Simulation summary

Calculations on K replacing Pt (K(Pt)) in platinum dialuminide (Fm-3m, no. 225) with PBEsol on r2SCAN geometries (remark: not checked against measurements) yield a heat of solution of potassium (references: bulk K and bulk Pt) of 5.52 eV.